{"compound": "Ba-substituted perovskite SrTiO3 (3 Ba on Sr sites per 4 formula units)", "system": "lowest arrangement found, (001) film at +1% biaxial strain, space group Pmm2, pseudocubic axes a ≤ b, single domain at 0 K and fixed strain", "method": "DFT-LDA", "remark": "the same calculation in r2SCAN+rVV10 missed its lab check; for one orientation of the dopants; the cell is polar, so this may be a frozen ferroelectric's response; omits the quantum motion that keeps real SrTiO3 non-polar", "mean static permittivity": 118, "static permittivity normal to the film": 230, "static permittivity along a": 61.9, "static permittivity along b": 61.9, "static permittivity along c": 230}